Simulation summary

InNi2PdSb (P3m1, #156) by vdW-DF-cx -> density of states N(E) averaged over approximately EF ± 0.2 eV 0.559 states/eV per atom
Fr2CuCl5 (P4/mmm) by r2SCAN+SOC (remark: doubtful: the average over energy may be far from the value at the Fermi level itself, and can even change the other way) -> density of states N(E) averaged over approximately EF ± 0.2 eV 0.362 states/eV per atom
AgCu8 (P-31m), +1% uniaxial strain along [1-100], other dimensions held by GGA-PBEsol (remark: doubtful: the k-mesh, or the interpolation on it, may be too coarse) -> density of states N(E) averaged over approximately EF ± 0.2 eV 0.267 states/eV per atom
O6SnY2Zn (C2/m, #12), pressurized to 2.5 GPa by GGA-PBEsol -> volume per atom 12.1 Å3/atom